First-principles data

formula	symmetry	system	functional	remark	result
Pb2SnNbO6	P4/mmm	-	GGA-PBE	-	ΔHf -1.58 eV atom⁻¹
GeSc2S4	I-4m2	-	GGA-PBE	-	average volume per atom 20.8 A^3/atom
AsSb3Se2Te4	R3m	-	LDA	-	ΔHf -0.10 eV atom⁻¹
CeTiO2S	P4/mmm	-	GGA-PBE	-	average volume per atom 15.1 A^3/atom
In2GaAlS5O	Cm	-3.6% uniaxial strain parallel to [010]	r²SCAN	-	computed band gap 0.85 eV
ZrSn3S8	R-3m	-0.8% uniaxial strain parallel to [0001]	AM05	-	me* 0.48 m_0
TaSbO5	I4mm	-	GGA-PBE	-	ΔHf -1.91 eV atom⁻¹
monoclinic Cu2SnS3	-	-1.6% isotropic strain within the (100) plane	PBE+D3	-	elastic strain energy 4.535 meV/atom; average in-plane stress (σxx + σyy)/2 (tensile > 0) -2.273 GPa
Pb2HfRuO6	C2/m	-	GGA-PBE	-	ΔHf -1.77 eV atom⁻¹
CdAlS2Cl	P2/m	3 GPa	LDA	-	me* 0.26 m_0
CuGaS2	P3m1	-4.5% biaxial (0001) strain at constant perpendicular cell length	GGA-PBE	-	DOS near EF (about ±0.2 eV) 0.082 states/eV per atom; average in-plane stress (σxx + σyy)/2 (tensile > 0) -8.760 GPa
KLaTi2O6	Amm2	-	SevenNet-l3i5+D3(BJ) (machine-learned potential)	without LO-TO splitting	highest optical phonon frequency at Γ 740 cm^-1